First-principles data

Within PBEsol on rescaled r2SCAN geometries, a single S atom inserted into amorphous Ti₄₂Si₈N₅₀ (in one cell, at the most stable site, with nearby atoms Ti 2.35, Ti 2.40, Ti 2.46, Ti 2.48, Si 2.61 Å away, without zero-point energy) (remark: not checked against measurements; the glass itself settled at a site, which makes this unsure; a most stable site has a host atom moved to another place, and a lower one may have been missed; a learned potential made the glass) is found to have a lowest site solution energy per atom referenced to gaseous S₂ in its triplet state of -2.88 eV.

a single O atom inserted into amorphous Cu₅₀Zr₅₀ (one periodic cell, energetically preferred site, d(Zr) = 2.19, 2.23, 2.27, 2.30, 2.41, 2.46 Å, ZPE-uncorrected) was studied in PBEsol on rescaled r2SCAN geometries (remark: not checked against measurements; a learned potential made the glass), where its lowest site solution energy per atom referenced to gaseous O₂ in its triplet state equals -5.70 eV.

a single He atom inserted into amorphous Ti₄₂Si₈N₅₀ (in one cell, at the most stable site, with nearby atoms Ti 2.34, N 2.48, N 2.56, N 2.57, Ti 2.57, N 2.69 Å away, without zero-point energy) was studied in PBEsol on rescaled r2SCAN geometries (remark: not checked against measurements; a learned potential made the glass), where its ΔE_sol,min per atom (He gas reference) equals 0.43 eV.

Within RPBE on rescaled r2SCAN geometries, an extra O atom in amorphous W64B20N16 (in one cell, at the most stable site, with nearby atoms W 2.17, W 2.19, W 2.19, W 2.21, N 2.46 Å away, without zero-point energy) (remark: not checked against measurements; a learned potential made the glass) is found to have a lowest site solution energy per atom referenced to gaseous O₂ in its triplet state of -2.31 eV.

a single F atom inserted into amorphous Ta₅₀C₂₅N₂₅ (1 cell, minimum-energy site, neighbor distances d(Ta) = 2.08, 2.14, 2.50, 2.65 Å, excl. ZPE) was studied in PBEsol on rescaled r2SCAN geometries (remark: not checked against measurements; a learned potential made the glass), where its solution energy per atom at the most stable site relative to F₂ gas equals -3.20 eV.

Within r2SCAN meta-GGA, a single C atom inserted into amorphous Ta₅₀N₃₂O₁₈ (one periodic cell, energetically preferred site, d(Ta) = 2.09, 2.10, 2.20, 2.21, 2.22, 2.27 Å, ZPE-uncorrected) (remark: not checked against measurements; a most stable site has a host atom moved to another place, and a lower one may have been missed; a learned potential made the glass) is found to have a solution energy at the most stable site per atom, relative to diamond of -1.28 eV.

a single O atom inserted into amorphous Ta₄N₅ (one simulation cell, energetically preferred site, three Ta atoms at 1.95, 2.15 and 2.36 Å, ZPE neglected) was studied in RPBE on rescaled r2SCAN geometries (remark: not checked against measurements; a most stable site has a host atom moved to another place, and a lower one may have been missed; a learned potential made the glass), where its lowest site solution energy per atom referenced to gaseous O₂ in its triplet state equals -3.75 eV.

Within r2SCAN meta-GGA, a single C atom inserted into amorphous Ru₇₀Ta₃₀ (in one cell, at the most stable site, with nearby atoms Ru 2.05, Ru 2.11, Ru 2.13, Ru 2.16, Ta 2.35, Ru 2.36, Ta 2.49 Å away, without zero-point energy) (remark: not checked against measurements; a learned potential made the glass) is found to have a solution energy at the most stable site per atom, relative to diamond of -0.43 eV.

a single B atom inserted into amorphous Ta₃₆Si₁₄N₅₀ (mean over sampled cells, zero-point vibrations neglected) was studied in PBEsol on rescaled r2SCAN geometries (remark: not checked against measurements; the glass itself settled at a site, which makes this unsure; a most stable site has a host atom moved to another place, and a lower one may have been missed; a learned potential made the glass), where its solution energy at the most stable site per atom, relative to α-rhombohedral B equals -0.52 eV.

a single H atom inserted into amorphous W₄N (mean over sampled cells, zero-point vibrations neglected) was studied in r2SCAN meta-GGA (remark: not checked against measurements; a learned potential made the glass), where its solution energy per atom at the most stable site relative to H₂ gas equals -0.23 eV.

a single F atom inserted into amorphous Al₆₀Ti₄₀ (mean over sampled cells, zero-point vibrations neglected) was studied in RPBE on rescaled r2SCAN geometries (remark: not checked against measurements; a learned potential made the glass), where its solution energy per atom at the most stable site relative to F₂ gas equals -3.06 eV.